Simulation summary

## vacancy-compensated Sc-doped Pca2₁ Hf₀.₅Zr₀.₅O₂, Sc on 6.25% of cation sites and vacancies on 1.56% of O sites, stress-free, one SQS (Hf₁₅Zr₁₅Sc₂O₆₃), homogeneous switching, polar layers become spacers and spacers become polar
r2SCAN+rVV10 results
remark: this method missed its lab check; another path to the same state is lower; real films switch at far lower fields
intrinsic coercive field from the path's steepest slope (forward): 17.7 MV/cm
intrinsic coercive field from the path's steepest slope (backward): 15.5 MV/cm